According to LDA on r2SCAN+rVV10 geometries, a free-standing ($\bar{1}$11) slab of monoclinic (P21/c) HfO$_2$ with 6 cation layers (no surface passivation, Mg incorporated mid-film on Hf sites, 1 per 44 Å² cell along with 1 oxygen vacancy) (remark: not checked against measurements) has a solution energy (taking up rock-salt MgO and giving off monoclinic HfO2) of 2.163 eV per Mg and a magnitude of the dopant-induced change in the vacuum potential step across the slab of 0.18 eV.

According to r2SCAN + a Boltzmann size-effect model, CaCu5-type SrCu5 (P6/mmm) ((0001) top surface, current along [11-20], single crystal with fully diffuse surfaces) (remark: not checked against measurements; its bulk resistivity comes from a calculation that missed its lab check) has a 295 K resistivity of a 5 nm-thick film of 23.4 μΩ·cm, a 295 K resistivity of a 10 nm-thick film of 18.8 μΩ·cm and a 295 K resistivity of a 20 nm-thick film of 16.1 μΩ·cm.

According to LAK on r2SCAN geometries, a Zn atom (bonded to 4 O; 3.73 Å from the defect) at an O vacancy holding one H (charge +1; as H on metal; the missing O was bonded to 2 In and 1 Ga; nearest metals Ga at 1.9 Å, In at 2.1 Å, In at 2.5 Å, Ga at 3.3 Å and In at 3.7 Å) in low-density a-InGaZnO$_4$ model with ρ = 4.75 g·cm⁻³ (remark: such values missed their lab check; a learned potential made the glass) has a ⁶⁷Zn quadrupole coupling constant (C_Q) of -21.9 MHz.

According to transition-state theory on HSE06-D3(BJ)//r2SCAN+rVV10 with a CCSD(T) cluster correction, the reaction GeH4(g) + H* → GeH3* + H2(g) (exchange with a surface group; the two bonds swap partners) at a surface Si atom on H-terminated Si(001)-(2×1) under +3.0% biaxial strain (2.51 nm² simulation cell) (remark: not checked against measurements; a lower path may exist) has a log10(rate/s⁻¹) per free site from the gas at 1 Torr, 400 °C of -16.7, a log10(rate/s⁻¹) per free site from the gas at 1 Torr, 600 °C of -11.9, a log10(rate/s⁻¹) per free site from the gas at 1 Torr, 800 °C of -8.8, a log10(rate/s⁻¹) per free site from the gas at 1 Torr, 1000 °C of -6.7, a common logarithm of the rate constant in s⁻¹ for the adsorbed reactant to cross the barrier at 400 °C of -9.4 and a common logarithm of the rate constant in s⁻¹ for the adsorbed reactant to cross the barrier at 600 °C of -4.3.

According to HSE06 ΔSCF on r2SCAN geometries, an O atom (of a hydroxyl; neighbours Ga at 1.85 Å (which has 4 O), In at 2.10 Å (5 O); H at 0.997 Å; 1.0 Å from the defect) at interstitial H (charge -1; as a hydroxyl; nearest metals Ga at 2.5 Å, In at 2.7 Å, In at 3.0 Å, In at 3.0 Å and In at 3.3 Å) in amorphous indium gallium zinc oxide with an atomic ratio of In:Ga:Zn = 3:1:1 (remark: a learned potential made the glass; it may ionize in a larger cell; metals trap two of the electrons, and in HSE06 such forms are almost never as stable as charge +1; includes a lasting rearrangement of the glass; without the cell's charged background, about 0.2 eV higher per unit of positive charge) has a XPS chemical shift ΔE$_b$ of the O 1s level relative to its mean in the defect-free film of 1.71 eV.

At the transition-state theory on ωB97M-V//r2SCAN+rVV10 level, the reaction O-H* + Ru(tmm)(CO)3 → O-Ru(CO)3(tmm·H)* (Ru(tmm)(CO)3 = tricarbonyl(trimethylenemethane)ruthenium) at a full inhibitor layer of HCOOH (bound by HCOOH + OH* → CHO2* + H2O; 4.1 per nm²), less one molecule per cell, on a-SiO$_2$ with a surface OH coverage of 4.1 per nm² (1.45 nm² surface unit cell, gas-phase pressure of 10 Pa) (remark: not checked against measurements; one patch of a glass that a learned potential made; the product can fall back, so it assumes a further step that takes 1 s; the slab has a lower form; with estimated vibrations) shows a log₁₀ of the net reaction rate per surface site (s⁻¹) at 150 °C, side reactions ignored of -11.8, a log₁₀ of the net reaction rate per surface site (s⁻¹) at 250 °C, side reactions ignored of -12.3 and a log₁₀ of the net reaction rate per surface site (s⁻¹) at 350 °C, side reactions ignored of -12.6.

According to r2SCAN+rVV10, a Si dangling bond with three Si back-bonds near the SiO$_2$/Si$_{0.75}$Ge$_{0.25}$(001) interface, the Si$_{0.75}$Ge$_{0.25}$ strained to Si (0.8 Å into the Si0.75Ge0.25 from interface 2, total charge 0, reaction: Si• + HF → Si-F + H) (remark: one path at one site in one model; the released atom ends up bonded, not free; the products have a lower arrangement; not checked against measurements) has a back-reaction barrier, E$_b$,rev of 1.38 eV and an energy change of the reaction (products minus reactants) of -0.34 eV.

According to ωB97X-D3(BJ), gaseous MoClBr2⁺ (triplet, cation of: dibromochloromolybdenum) has a Mo-Cl internuclear distance of 2.151 Å, a shortest center-to-ligand Mo-Br distance of 2.289 Å, a longest Mo(center)–Br(ligand) distance of 2.305 Å, a bromine–molybdenum–bromine angle of 113 deg, a min ∠Br-Mo-Cl of 118 deg and a largest Br–Mo–Cl bond angle of 129 deg.

According to DD-r2SCAN, Si on Ga's site next to a vacancy of N in wurtzite GaN (P63mc) (net spin 1 μB at charge +1 and 0 μB at charge 0) (remark: the pair isn't bound at some charges) has a (+/0) thermodynamic transition level above the valence band edge of 3.15 eV and a (+/0) thermodynamic transition level below the conduction band edge of 0.54 eV.

According to DFT (PBEsol), rock-salt MgO with 2 Be for Mg in 16 formula units (one quasi-random cell, (111) film at +2% biaxial strain, space group P1, pseudocubic axes a ≤ b ≤ c, single domain at 0 K and fixed strain) (remark: not checked against measurements; r2SCAN+rVV10 misses the rise in permittivity seen in real (Be,Mg)O films) has a secant permittivity along the film normal between ±1 MV/cm of 10.8, an induced polarization along the film normal at E = 1 MV/cm of 0.87 μC/cm2 and a stored energy density at an out-of-plane field of 1 MV/cm of 0.43 J/cm³.

According to rev-vdW-DF2//r2SCAN+rVV10, the reaction SiH4(g) + Cl* → H* + SiH3Cl(g) (exchange with a surface group; the two bonds swap partners) at a surface Ge atom on Cl-passivated Ge(001)-(2×1) (2.56 nm² simulation cell) (remark: not checked against measurements) has an E$_a$ (relative to the adsorbed state) of 1.15 eV, an E$_{TS}$ − E(separated reactants) of 1.05 eV, an E$_b$,rev referenced to the adsorbed products of 1.31 eV and an E$_a$,overall incl. desorption (largest energy increase from any state to a later one) of 1.15 eV.

According to DD-r2SCAN, Cr on Si's site in zinc-blende SiGe (F-43m) (an ordered alloy, net spin 2 μB at charge 0 and 3 μB at charge -1) (remark: may be a broken-symmetry spin state; such values missed their lab check) has a vertical transition energy for radiative electron capture, initial charge state 0 of 0.30 eV, a vertical photoionization energy for electron emission from charge state -1 of 0.55 eV, a vertical emission energy for radiative capture of a hole by the defect in charge state -1 of 0.55 eV and a vertical absorption energy for exciting a valence band electron to the defect at charge 0 of 0.80 eV.

At the r2SCAN-D4//PBE0-D3(BJ) level, the gas-phase reaction [Sb(OMe)3]2 → 2 Sb(OMe)3 (remark: not checked against measurements) shows a Δ$_{diss}$H(298 K) of 60.2 kJ mol⁻¹.

According to optB88-vdW//rev-vdW-DF2, the reaction TaH3Cp2* → TaH2Cp2* + H* on Si-terminated TaSi2(10-12) (remark: the same calculation in rev-vdW-DF2 missed its lab check; it probably has a faster way to split) has an activation energy (E$_a$) relative to the adsorbed reactant state of 0.25 eV and an E$_a$,app (from the gas-phase reactant) of -1.17 eV.

At the rev-vdW-DF2//r2SCAN+rVV10 level, Mo(CO)6 adsorbed on a full inhibitor layer of 1,3-dimethylimidazol-2-ylidene (bound by IMe → C5H7N2* + ½ H2; 2.6 per nm²), less one molecule per cell, on clean molybdenum (110) surface (1.54 nm² periodic slab model) (remark: not checked against measurements) shows a non-dissociative adsorption energy (negative if bound) of -0.51 eV.

According to r2SCAN+rVV10, layered hexagonal (held flat) Al0.67Sc0.33N with B on 16.7% of the cation sites (stress-free, one quasi-random Al24Sc16B8N48 cell) has an ECN of Al of 3.8, an average bond length of Al of 1.910 Å, an ECN of Sc of 4.4, an average bond length of Sc of 2.105 Å, an ECN of B of 2.5 and an average bond length of B of 1.443 Å.